compound; symmetry; case; functional; remark; result
Sr-substituted polar orthorhombic Hf0.5Zr0.5O2 with Sr on 3.12% of cation sites and 1.56% of the O sites vacant to compensate it; -; one Zr16Hf15SrO63 quasi-random supercell as a single-domain (111) film, equibiaxial strain of +1%, Voigt axes set with 1 on the long axis and 3 on the polarization vector counted from the fluorite structure; DFT-PBEsol; not checked against measurements; "stress-form piezoelectric constant (e33) -1.28 C/m2; stress-form piezoelectric constant (e31) -1.62 C/m2; stress-form piezoelectric constant (e32) -1.63 C/m2; stress-form piezoelectric constant (e15) -0.30 C/m2; stress-form piezoelectric constant (e24) 0.65 C/m2"
silicon; -; I at a substitutional site (I_Si), defect charge +1, concentration 1e20 cm⁻³, carrier-phonon scattering not included; HSE06 (partly with r²SCAN force constants) + T-matrix and Boltzmann transport; "the same calculation in r2SCAN missed its lab check on dopants that give free carriers; rough, as its electronic state depends on the k-points"; "average phonon-defect scattering rate at 1 THz due to force-constant changes only 0.43 ns⁻¹; average phonon-defect scattering rate at 1.5 THz due to force-constant changes only 2.5 ns⁻¹; average phonon-defect scattering rate at 2 THz due to force-constant changes only 10 ns⁻¹; average phonon-defect scattering rate at 3 THz due to force-constant changes only 240 ns⁻¹; average phonon-defect scattering rate at 4 THz due to force-constant changes only 160 ns⁻¹; average phonon-defect scattering rate at 6 THz due to force-constant changes only 140 ns⁻¹"
melt-quenched amorphous InGaZnO4 (quench rate 270 K/ps); -; "Ga atom (bonded to 4 O; 3.78 Å from the defect) at an O vacancy holding one H (charge +1; as H on metal; the missing O was bonded to 2 In and 1 Ga; nearest metals Ga at 1.9 Å, In at 2.1 Å, In at 2.5 Å, Ga at 3.5 Å and In at 3.5 Å)"; HSE06 on r²SCAN geometries; "such values missed their lab check; a learned potential made the glass"; ⁷¹Ga quadrupolar coupling constant C_Q 24.4 MHz
β-Si3N4(0001) surface bearing 6.0 NH2 and 6.0 NH per nm², with adsorbed XeF2; -; coverage 0.67 per nm², reacted: split into Xe (unbound), F (unbound) and F (on Si), 2 Xe-F bonds opened; HSE06-D3//r²SCAN+rVV10; not checked against measurements; reactive adsorption energy from the gas (negative if exothermic) -3.08 eV
hydroxylated α-Al2O3(0001), with 15.3 bridging OH per nm²; -; reaction O-H* + AlMe2(OiPr) → O-AlMe2* + iPrOH (first ligand exchange), simulation box cross-sectional area: 1.37 nm2; r²SCAN+rVV10; -; "highest occupied level of the slab relative to the vacuum level before the reaction -5.57 eV; vacuum-aligned lowest empty level of the slab before the surface reaction -0.60 eV; change in the supercell dipole moment along the outward surface normal from the pre-reaction surface to the TS -0.38 e Å"
As2Se3 glass; -; reaction As-Se + H2O → As-OH + H-Se of one molecule with one As-Se bond, initial state with the molecule next to one representative site: d(As–Se) = 2.43 Å, ∠As–Se–As = 98°, attacked As neighbors 3 Se, leaving Se neighbors 2 As; r²SCAN+rVV10; a learned potential made the glass; "internuclear distance r between the attacked arsenic and the leaving selenium 2.46 Å; interatomic distance from the attacked As center to the O of the reacting molecule 4.09 Å; distance between the O of the molecule and the transferred H 0.97 Å; leaving Se–transferred H separation 3.52 Å"
4H-silicon carbide; -; B-B pair (B_C–B_C), 4H polytype, charge +1, spin 1/2, on the quasi-cubic site of C and the quasi-cubic site of C, about C1 symmetry, nucleus: B with 4 Si at 1.94 to 2.12 Å, part of the defect, 2.68 Å from the atom with the most spin; DFT-HSE06; "probably depends on the cell's size; in a test radical the isotropic part was over 25% off the all-electron value"; "boron-11 hyperfine tensor eigenvalue closest to zero 0.07 MHz; boron-11 HFC principal value (second largest in magnitude) -2.63 MHz; ¹¹B hyperfine tensor eigenvalue of largest magnitude 22.9 MHz; core-polarization contribution to the ¹¹B isotropic hyperfine coupling constant -8.56 MHz"
CoSi2; Fm-3m; free-standing 0.61 nm thick (111) film, 6 atomic layers, both faces Si-terminated and cut 0.77 Å above the next Co layer, with 8.2 Cl atoms/nm² adsorbed in an ordered layer on the top face; DFT-r2SCAN; -; "Cl height above the topmost atom of the film 1.78 Å; d_min(Cl_ads–Si) 2.14 Å; d_min(Cl_ads–Co) 2.44 Å"
alpha-quartz silica; -; Sn incorporated on the Si sublattice (Sn_Si), charge 0, atom: O with 1 Si at 1.61 Å and 1 Sn at 1.91 Å, 1.9 Å from the defect; DFT-r2SCAN; -; "QTAIM atomic charge of O in the ground state -1.43 e; Δq_Bader(O) relative to the pristine bulk 0.19 e"
a free-standing (010) film of 4 cation layers cut from polar orthorhombic (Pca21) HfO2; -; polar axis c, with 2 × (O replaced by 2 F) on each face per 26 Å² cell; r²SCAN+rVV10; "not checked against measurements; it may have no barrier to the lower form; only metastable"; "surface stress σs parallel to the 5.04 Å side of the cell (+ tensile, − compressive) -0.05 N/m; surface stress f⊥ (perpendicular to the 5.04 Å cell edge, positive for tension) 1.22 N/m; abs. shear surface stress (along the 5.04 Å cell axis) 0.96 N/m"
elementary step CH3C* + * → CH2C* + H* on Al3Ta(110) with Al termination; -; -; harmonic transition-state theory on optB88-vdW//rev-vdW-DF2; the same calculation in rev-vdW-DF2 missed its lab check on barriers; "decadic logarithm of the forward rate coefficient in s⁻¹ at 200 °C 1.2; decadic logarithm of the forward rate coefficient in s⁻¹ at 300 °C 3.2; decadic logarithm of the forward rate coefficient in s⁻¹ at 400 °C 4.6; base-10 logarithm of the per-site reverse rate constant in s⁻¹ at 300 °C and unit coverages 7.0"
AlClF adsorbed on Al/Rh-terminated RhAl(110); -; -; r²SCAN+rVV10//rev-vdW-DF2; the same calculation in rev-vdW-DF2 missed its lab check; formation energy relative to Al(s), HCl(g), HF(g) and H2(g) -4.36 eV
the reaction Ru(EtCp)(dmpd)* → Ru(EtCp)* + dmpd* on Ru(0001) precovered with 5.0 H per nm²; -; 1.59 nm² cell, dmpd: 2,4-dimethylpentadienyl; harmonic transition-state theory on rev-vdW-DF2; "this method missed its lab check on clean surfaces' barriers; the search may have missed a lower arrangement of the layer; DFT didn't follow the whole path; may be too fast, as any rise to the separated fragments isn't counted"; "decadic logarithm of the forward rate coefficient in s⁻¹ at 200 °C 6.3; decadic logarithm of the forward rate coefficient in s⁻¹ at 300 °C 7.4; decadic logarithm of the forward rate coefficient in s⁻¹ at 400 °C 8.3"
wurtzite CaO; -; fully relaxed; HSE06 on r²SCAN+rVV10 geometries; "not checked against measurements; the wurtzite cell's phonons weren't tested"; energy relative to the rock-salt phase 160.7 meV per formula unit
gas-phase reaction SbH2(SMe) → SbH2 + SMe; -; -; a collision-limit estimate on PBE0-D3(BJ); not checked against measurements; "upper bound on log10(k∞/s⁻¹) at 200 °C -7.7; upper bound on log10(k∞/s⁻¹) at 300 °C -3.3; upper bound on log10(k∞/s⁻¹) at 400 °C -0.2"
gas-phase dissociative electron attachment e⁻ + SnMe2F → SnMeF + CH3⁻; -; -; ωB97M-V//ωB97X-D3(BJ); not checked against measurements; thermochemical threshold at 0 K 1.26 eV